monoclinic P21/c Hf0.5Zr0.5O2 with 3.12% cation-site Mg doping and 1.56% of O sites vacant for charge compensation, zero stress, one Zr16Hf15MgO63 special quasirandom structure (SQS) by DFT-PBEsol (remark: not checked against measurements) → shortest pseudocubic lattice parameter 5.119 Å, middle pseudocubic lattice parameter 5.183 Å, pseudocubic long-axis length 5.286 Å
monoclinic (P21/c) ZrO2 where Gd and Ga occupy 6.25% and 6.25% of the cation sites and compensating vacancies occupy 3.12% of the O sites, zero stress, one Zr28Gd2Ga2O62 special quasirandom structure (SQS) by DFT-HSE06 (remark: not checked against measurements) → shortest pseudocubic lattice parameter 5.164 Å, middle pseudocubic lattice parameter 5.193 Å, pseudocubic long-axis length 5.332 Å
tetragonal (P42/nmc) ZrO2 with Lu on 18.8% of the cation sites and compensating vacancies on 4.69% of the O sites, stress-free, one quasi-random Zr26Lu6O61 cell by DFT-r2SCAN (remark: not checked against measurements; the tetragonal cell has distorted in this method; nearer to cubic than to tetragonal) → shortest pseudocubic lattice parameter 5.125 Å, middle pseudocubic lattice parameter 5.151 Å, pseudocubic long-axis length 5.154 Å
antipolar orthorhombic Pbca Hf0.5Zr0.5O2 with a silicon cation fraction of 6.25%, epitaxially strained to the (001) plane of the polar phase at -2% biaxial strain, in its own lowest-energy orientation, single Hf15Zr15Si2O64 SQS by DFT-r2SCAN (remark: not checked against measurements) → shortest pseudocubic lattice parameter 4.934 Å, middle pseudocubic lattice parameter 5.105 Å, pseudocubic long-axis length 5.213 Å
monoclinic (P21/c) Hf0.5Zr0.5O2 where La and Ti occupy 6.25% and 3.12% of the cation sites and compensating vacancies occupy 1.56% of the O sites, zero stress, one Zr15Hf14La2TiO63 special quasirandom structure (SQS) by r²SCAN+rVV10 (remark: not checked against measurements) → shortest pseudocubic lattice parameter 5.158 Å, middle pseudocubic lattice parameter 5.230 Å, pseudocubic long-axis length 5.283 Å
tetragonal (P42/nmc) HfO2 with Si on 6.25% of the cation sites, clamped to the polar phase's (001) plane at +3% biaxial strain, in its own lowest orientation, one quasi-random Hf30Si2O64 cell by DFT-r2SCAN (remark: not checked against measurements; the tetragonal cell is distorted, and is tetragonal only on average) → shortest pseudocubic lattice parameter 5.030 Å, middle pseudocubic lattice parameter 5.147 Å, pseudocubic long-axis length 5.457 Å
monoclinic P21/c Hf0.5Zr0.5O2 with 6.25% cation-site Sr doping and 3.12% of O sites vacant for charge compensation, epitaxially strained to the (001) plane of the polar phase at -2% biaxial strain, in its own lowest-energy orientation, single Hf15Zr15Sr2O62 SQS by DFT (LDA) (remark: not checked against measurements) → shortest pseudocubic lattice parameter 4.902 Å, middle pseudocubic lattice parameter 5.115 Å, pseudocubic long-axis length 5.321 Å
monoclinic ZrO2, space group P21/c, anion-doped with nitrogen (3.12% of anion sites) and containing 1.56% compensating oxygen vacancies, lattice-matched to the (111) plane of the polar phase at -2% biaxial strain, in its own lowest-energy orientation, Zr32O61N2 supercell by DFT-r2SCAN (remark: not checked against measurements; the monoclinic phase is strongly distorted) → shortest pseudocubic lattice parameter 5.086 Å, middle pseudocubic lattice parameter 5.179 Å, pseudocubic long-axis length 5.372 Å